DFT results

Task: estimate the r2SCAN with HSE06 band edges result for La3Sn7 on ZnSe(001) (remark: this method failed its lab check).
Answer: electron barrier 0.51 eV and hole barrier 1.78 eV